DFT results

| Compound | Case | Theory | Remark | Mean bond distance from surface OH to its 3 neighbouring cations [Å] | Average Bader charge on surface OH groups coordinated to 3 metal atoms [e] | avg. H2O Bader charge (at the surface, bound to 1 cation) [e] |
|---|---|---|---|---|---|---|
| a free-standing (-101) film of 8 cation layers cut from monoclinic (P21/c) HfO2 | with 4 H2O taken up on each face per 35 Å² cell | r2SCAN+rVV10 | not checked against measurements | 2.27 | -0.69 | -0.01 |